formula & symmetry & case & theory & result \\
\hline
Hg2GeSiAs4 & I-4 & Ga substituting for Hg (site 1 of 2), 1 in 8 & r2SCAN & lattice constant a 5.931 Å; lattice constant c 11.22 Å; mean distance from the doped site to its 4 nearest neighbours 2.520 Å; change in volume per atom -0.476 % \\
Y₄SiSeS₂ & P2/m & Lu(Y) (next to 3 S, 1 Se and 2 Si), site fraction 1/16 & r2SCAN & lattice constant a 6.918 Å; lattice constant b 4.006 Å; lattice constant c 6.990 Å; mean distance from the doped site to its 6 nearest neighbours 2.802 Å; change in volume per atom -0.469 % \\
Ni₅Nb₃Sb₅ & P1 & - & r2SCAN & lattice constant a 5.945 Å; lattice constant b 7.165 Å; lattice constant c 7.206 Å \\
SnAgSc & P6₃mc & In(Sn), site fraction 1/12 & r2SCAN & lattice constant a 4.581 Å; lattice constant c 7.101 Å; mean distance from the doped site to its 10 nearest neighbours 3.002 Å; change in volume per atom 0.043 % \\
Al₃Pt₄Sr₂Si & C222 & Cd(Al) (4-fold site), site fraction 1/9 & PBEsol & lattice constant a 5.917 Å; lattice constant b 6.590 Å; lattice constant c 9.845 Å; mean distance from the doped site to its 4 nearest neighbours 2.656 Å; change in volume per atom 0.843 % \\
CaCoF4 & I41/a & - & HSE06 & lattice constant a 5.300 Å; lattice constant c 11.03 Å; density 3.753 g/cm³; mean distance to the nearest neighbour 2.020 Å; shortest distance between two atoms 1.956 Å \\
CsLi2BiBr6 & R-3 & - & PBEsol & lattice constant a 6.917 Å; lattice constant c 25.91 Å \\
Sn₃Ge₃Si₈ & R3m & - & r2SCAN & lattice constant a 4.054 Å; lattice constant c 69.72 Å \\
Au₄Ca₂SO₇ & P1 & intermediate pair configuration & HSE06 & lattice constant a 6.709 Å; lattice constant b 6.761 Å; lattice constant c 8.864 Å; shortest distance between the two S atoms 3.345 Å \\
In₃Te₄ & R3̄m & Ga(In) (site 1 of 2), site fraction 1/12 & r2SCAN+D3(BJ) & lattice constant a 4.264 Å; lattice constant c 40.80 Å; mean distance from the doped site to its 6 nearest neighbours 2.958 Å; change in volume per atom -1.089 % \\
wolframite-type WMgO₄ & P2/c & Mn(Mg), site fraction 1/4 & r2SCAN & lattice constant a 4.707 Å; lattice constant b 5.702 Å; lattice constant c 4.940 Å; mean distance from the doped site to its 6 nearest neighbours 2.131 Å; change in volume per atom 1.084 % \\
Ag₇Au₄ & P6̄m2 & Pt(Au) (11-fold site), site fraction 1/16 & r2SCAN & lattice constant a 9.119 Å; lattice constant c 2.809 Å; mean distance from the doped site to its 11 nearest neighbours 2.825 Å; change in volume per atom -0.321 % \\
In7P2As2Sb3 & P1 & Te substituting for Sb (site 1 of 3), 1 in 6 & PBEsol & lattice constant a 4.412 Å; lattice constant b 9.829 Å; lattice constant c 10.78 Å; mean distance from the doped site to its 4 nearest neighbours 2.900 Å; change in volume per atom 1.061 % \\
Ir₂RuSi₂ & P3̄m1 & - & r2SCAN & lattice constant a 3.974 Å; lattice constant c 5.113 Å \\
Sc₄CNO₂ & I4/mmm & Bi(Sc) (next to 1 C, 1 N and 4 O), site fraction 1/16 & r2SCAN & lattice constant a 4.577 Å; lattice constant c 9.120 Å; mean distance from the doped site to its 6 nearest neighbours 2.517 Å; change in volume per atom 4.179 % \\
SnHgAg₂STe₃ & Cm & In(Hg), site fraction 1/4 & r2SCAN & lattice constant a 8.894 Å; lattice constant b 9.009 Å; lattice constant c 7.699 Å; mean distance from the doped site to its 4 nearest neighbours 2.774 Å; change in volume per atom 0.869 % \\
Bi₂Rh₂Sr & P2₁/m & - & r2SCAN & lattice constant a 4.860 Å; lattice constant b 4.788 Å; lattice constant c 10.43 Å; density 9.739 g/cm³; mean distance to the nearest neighbour 2.799 Å; β of the conventional cell 92.06 ° \\
Fe₁₁Si₅ & Pm3̄m & Pb(Fe) (next to 8 Fe), site fraction 1/22 & r2SCAN & lattice constant a 5.587 Å; mean distance from the doped site to its 8 nearest neighbours 2.502 Å; change in volume per atom 2.790 % \\
Al₃RhMg₂ & P6₃/mmc & - & r2SCAN & lattice constant a 5.246 Å; lattice constant c 8.398 Å \\
Ga₅Cu & I4/mcm & - & r2SCAN & lattice constant a 6.373 Å; lattice constant c 9.856 Å \\
CuAg₅ & - & (010)-oriented film, thickness ≈ 8 Å, indexed as {11-20} in the underlying hexagonal cell & PBEsol & lattice constant a 6.641 Å; lattice constant b 10.44 Å; mean distance to the nearest neighbour 2.659 Å; height between the outermost atoms 7.100 Å \\
NpSb₂ & Cmce & - & PBEsol & lattice constant a 6.092 Å; lattice constant b 6.041 Å; lattice constant c 16.80 Å; density 10.32 g/cm³; mean distance to the nearest neighbour 3.011 Å; shortest distance between two atoms 2.941 Å \\
InAl4As2Sb3 & R3m & - & r2SCAN & lattice constant a 4.278 Å; lattice constant c 52.62 Å \\
In₂Ag₂STe₃ & C2 & - & HSE06 & lattice constant a 13.84 Å; lattice constant b 6.417 Å; lattice constant c 6.339 Å; density 5.653 g/cm³; mean distance to the nearest neighbour 2.637 Å; β of the conventional cell 116.1 ° \\